HfSiO4 [I41/amd, tetragonal], Sn_Hf, defect charge of -2 by r2SCAN meta-GGA => mean QTAIM charge q(O) of 4 atoms 2.3 Å from the centre of the defect -1.49 e, mean QTAIM charge q(O) of 4 atoms 2.5 Å from the centre of the defect -1.50 e, mean QTAIM charge q(Si) of 2 atoms 3.0 Å from the centre of the defect 3.19 e, mean QTAIM charge q(Hf) of 4 atoms 3.6 Å from the centre of the defect 2.72 e, Bader atomic charge at a single Si site (distance to defect centre: 3.7 Å) 3.18 e
amorphous multicomponent oxide with In, Ga and Zn cations in a mole ratio of 5:1:6, O atom (bonded to 4 In; 3.37 Å from the defect) at an O vacancy holding one H (charge -1; as H on metal; the missing O was bonded to 1 In, 1 Ga and 1 Zn; nearest metals In at 1.7 Å, In at 2.0 Å, In at 2.3 Å, Zn at 2.3 Å and Zn at 3.7 Å) by r2SCAN meta-GGA (remark: not checked against measurements; a learned potential made the glass; the structure isn't a minimum in HSE06; metals trap two of the electrons, and in HSE06 such forms are almost never as stable as charge +1; without the cell's charged background, about 0.2 eV higher per unit of positive charge; with the core hole its sign may differ) => initial-state oxygen 1s core-electron binding energy minus its mean value in the film without defects 0.28 eV, initial-state oxygen 1s core-electron binding energy minus that of the same atom without the defect 0.02 eV
ligand-dissociation step Mo((CH3)3CN)* ⟶ Mo* + (CH3)3CN* at the Mo(111) surface by harmonic transition-state theory on optB88-vdW//rev-vdW-DF2 (remark: the same calculation in rev-vdW-DF2 missed its lab check on barriers) => log10 k_f(200 °C) in s⁻¹ 4.1, log10 k_f(300 °C) in s⁻¹ 5.6, log10 k_f(400 °C) in s⁻¹ 6.7, base-10 logarithm of the per-site reverse rate constant in s⁻¹ at 300 °C and unit coverages 7.7
TiO2 in the α-PbO2 structure with 3 Ti replaced by Hf in a cell of 8 formula units, single quasirandom supercell with P1 symmetry at zero stress by r2SCAN+rVV10 (remark: not checked against measurements; the α-PbO2-type cell's phonons weren't tested) => min. lattice const. 4.701 angstrom, second-longest lattice constant 4.984 angstrom, lattice constant along the longest crystallographic axis 5.595 angstrom, V/f.u. 32.78 Å³, maximum displacement from an ideal lattice site 0.17 angstrom
InGaZnO4 quenched into the amorphous state at 270 K ps⁻¹, In atom (bonded to 6 O; 2.71 Å from the defect) at interstitial H (charge -1; as a hydroxyl; nearest metals Zn at 2.2 Å, Zn at 2.3 Å, In at 2.5 Å, In at 2.6 Å and In at 2.7 Å) by LAK on r2SCAN geometries (remark: such values missed their lab check, which had only other elements; a learned potential made the glass; metals trap two of the electrons, and in HSE06 such forms are almost never as stable as charge +1; includes a lasting rearrangement of the glass) => ¹¹⁵In NMR quadrupolar coupling parameter C_Q -145 MHz
Mg–Sb pair (neutral atoms, isolated), lowest state found, impact parameter b = 0, vs. E_cm by scalar-relativistic Hartree-Fock (remark: not checked against measurements; the basis may hold a barely bound electron too tightly) => distance of closest approach at 3000 eV 0.3553 angstrom
AlH2(N(CH3)2) on NiAl(110) terminated by both Al and Ni by detailed balance with unit sticking on rev-vdW-DF2 (remark: this method missed its lab check on binding energies) => log10 k_des (s⁻¹) at 200 °C -6.7, log10 k_des (s⁻¹) at 300 °C -2.4, log10 k_des (s⁻¹) at 400 °C 0.5
CdTe [F-43m, cubic], Shockley partial of 30° character, Burgers vector 1/6⟨112⟩, line along ⟨110⟩, glide plane (111), core structure: shuffle set, without the glide set's core column, dipole array with cores 21 Å apart by r2SCAN meta-GGA (remark: not checked against measurements; the cell has little or no gap, so it may not be converged) => shortest Cd-Te bond length at the Te core 2.75 angstrom, largest Cd–Te bond distance at the Te core 2.95 angstrom
Ba-doped tetragonal (P42/nmc) Hf0.5Zr0.5O2 with Ba on 3.12% of cation sites and compensating vacancies on 1.56% of O sites, film constrained in plane to the (111) net of the polar phase, biaxially strained by +1%, own lowest-energy orientation, alloy modeled by one Zr16Hf15BaO63 SQS by DFT-LDA (remark: not checked against measurements; the tetragonal cell is distorted, and is tetragonal only on average) => shortest edge length of the pseudo-cubic unit cell 5.079 angstrom, intermediate edge length of the pseudocubic cell 5.086 angstrom, longest pseudocubic axis 5.114 angstrom
amorphous Ga-Zn oxide (Ga:Zn = 1:5), O atom (of a hydroxyl; neighbours Zn at 1.94 Å (which has 4 O), Zn at 2.05 Å (4 O), Zn at 2.07 Å (4 O); H at 1.003 Å; 1.0 Å from the defect) at interstitial H (charge +1; as a hydroxyl; nearest metals Zn at 2.4 Å, Zn at 2.4 Å, Zn at 2.6 Å, Zn at 2.8 Å and Zn at 2.8 Å) by r2SCAN meta-GGA (remark: such values missed their lab check; a learned potential made the glass; includes a lasting rearrangement of the glass) => oxygen-17 quadrupolar coupling C_Q -4.32 MHz, electric-field-gradient (EFG) asymmetry η 0.58
c-BAs, F_As, defect charge +1, spin moment 1 μ_B, off-site F configuration, n_def = 1×10²⁰ cm⁻³, scattering by free carriers excluded by HSE06 (partly with r2SCAN force constants) + T-matrix and Boltzmann transport (remark: the same calculation in r2SCAN missed its lab check on dopants that give free carriers; leaves out scattering by the defect's spin or reorientation; from a small supercell, whose images affect the defect strongly) => lattice thermal conductivity at 300 K with defect scattering from the mass difference only 253 W/(m·K), LTC at 300 K with the defect modelled solely by changes in interatomic force constants 89.1 W/(m·K)
aq. reaction forming Zr(OH)3(OOH) plus Zr(OH)4 from H2O2 plus Zr(OH)3(OZr(OH)3), in pure water, 1 M undissociated molecules, continuum solvation only by r2SCAN-D4/SMD//B3LYP-D4 (remark: checked against only a few measurements) => ΔG at 25 °C -2.0 kJ mol⁻¹
the reaction AlBr* → Al* + Br* on Al-terminated Al3Ta(110) by harmonic transition-state theory on RPBE//rev-vdW-DF2 (remark: the saddle is mainly another motion than the bond's breaking) => base-10 logarithm of the per-site reverse rate constant in s⁻¹ at 300 °C and unit coverages 9.0, log10 of the reactive uptake coefficient per gas-surface collision at T = 300 °C 0.0
diamond cubic Si [Fd-3m, cubic], (F_i + Au_Si) complex, charge +1, spin 1/2, about Cs symmetry, nucleus: Si with 3 Si at 2.33 to 2.36 Å and 1 Au at 2.44 Å, 4.18 Å from the atom with the most spin, mean of 2 alike by DD-PBE0 on HSE06 geometries => Voronoi atomic spin population ρ 0.072 electrons
gas-phase reaction HfI4 + Si(OOH)(OSiH3)3 → Hf(OOSi(OSiH3)3)I3 + HI, second reactant: a molecular model of a hydroperoxide; surface modeled: silica by ωB97X-D3(BJ) => distance between the Hf and I atoms of the reacting bond in the first reactant 2.64 angstrom, Mayer bond index for the Hf-I bond that reacts in the first reactant 1.26, atomic charge of Hf in the first reactant from Hirshfeld population analysis 0.39 e, bond distance d(H–O) (reactant 2, reacting bond) 0.97 angstrom, Mayer bond order in reactant 2 of the H–O bond involved in the reaction 0.96
gas-phase EI fragmentation SbCl3(PH3) + e⁻ → [SbCl2(PH3)]⁺ + Cl + 2e⁻ by ωB97M-V//ωB97X-D3(BJ) (remark: not checked against measurements) => thermodynamic threshold (T = 0 K) 10.21 eV
Ta [P42/mnm], Ru migration by the interstitial mechanism by optB86b-vdW on r2SCAN geometries (remark: not checked against measurements; activation energies built on it missed their lab check) => migration energy along [001] 1.22 eV, barrier to long-range 3D migration 1.30 eV
Tc–In pair (neutral atoms, isolated), lowest state found, impact parameter b = 0, vs. E_cm by scalar-relativistic r2SCAN (remark: not checked against measurements) => distance of closest approach at 300 eV 0.939 angstrom, distance of closest approach at 1000 eV 0.701 angstrom, distance of closest approach at 3000 eV 0.502 angstrom
amorphous SnO2 network, reaction Sn-O + HF → Sn-F + H-O of one molecule with one Sn-O bond, prior to exposure to the molecule, single site chosen for low TS energy: bond length 1.93 Å, attacked Sn bound to 5 O, leaving O bound to 2 Sn at 141° to the bond by r2SCAN+rVV10 (remark: a learned potential made the glass) => Bader effective charge of the Sn being attacked 2.50 e, net Bader charge on the departing O -1.24 e
gas-phase dissociative ionization e⁻ + Ti(NHMe)(OMe)3 → Ti(OMe)3 + NHMe⁺ (rearranged) + 2 e⁻ by PBE0-D3(BJ)//ωB97X-D3(BJ) (remark: not checked against measurements) => thermodynamic threshold (T = 0 K) 9.16 eV
the aqueous cleavage of the Hf-N bond of Hf(OH)3-NH2 (a cluster model of the oxidised surface of a nitride of Hf) by F⁻, 3 further explicit waters, etchant at 1 mol/L, a path on which the metal first binds the new group by LC-ωPBE-D3(BJ)/SMD//B3LYP-D4 (remark: this method missed its lab check; the metal has fewer neighbors than in many solids, so may react far more easily than its film; the metal may hold too few waters; ωB97M-V's barriers on metals are below measured ones) => Gibbs energy of activation at 25 °C taken as the largest increase from the reactants or any preceding minimum 48.4 kJ mol⁻¹, log10 of the Eyring rate constant per bond (s⁻¹) at 25 °C and 1 M etchant 4.3
2H-WSe2 [P63/mmc, hexagonal], (Va_Se + P_Se) complex, 2H polytype, at the measured lattice, charge -1, atom: P with 3 W at 2.42 to 2.46 Å, part of the defect by r2SCAN ΔSCF (remark: such values missed their lab check, which had only other elements) => P 2p binding energy minus that of phosphorus substituting for selenium in charge state -1 0.04 eV, P 2p BE shift due to initial-state effects, relative to the P-on-Se defect at q = -1 0.08 eV, final-state component of the P 2p CLS (vs. P_Se with q = -1) -0.04 eV
monoclinic HfO2, Se_O, lowest formation energy configuration for each q by DD-r2SCAN (remark: the supercell may bias an open shell's anisotropy; not checked against measurements) => minimum principal component of the elastic dipole tensor, charge state -1, Fermi level at the valence band maximum (positive for expansion) 4.6 eV, intermediate principal value of the elastic dipole tensor (positive = expansive) for charge state -1, Fermi level at the VBM 15.4 eV, maximum eigenvalue of the elastic dipole tensor P_ij for q = -1 and E_F = E_VBM (positive = expansive) 28.2 eV
aqueous conversion of [Zn(C10H12N2O8)]²⁻ (distorted octahedral, singlet, ligand bound by 2 amine N and 4 carboxyl O) to [Zn(C10H12N2O8)(H2O)]²⁻ (octahedral, singlet, ligand bound by 2 amine N and 3 carboxyl O), balanced by liquid water; ligand, in any protonation state: ethylenediaminetetraacetate by ωB97M-V/SMD//B3LYP-D4 with no outer waters (remark: not checked against measurements) => standard-state Gibbs free energy change (25 °C) 17.3 kJ mol⁻¹